Computed values

| Crystal | Symmetry | Case | Functional | Result |
|---|---|---|---|---|
| GeCrTe3 | - | 2D form, in-plane strain: +1.2%, biaxial | DFT-LDA | net moment 0.6 μB per atom |
| Sr3Ru2O7 | I4/mmm | - | WC | density of states within about 0.4 eV of the Fermi level 0.429 states/eV per atom; spin polarisation near the Fermi level -21.57 %; largest spin moment on one atom 1.183 μB |